Calculated properties

Task: estimate the WC result for GeSiO₄ (#82).
Answer: calculated minimum vertical band gap 4.792 eV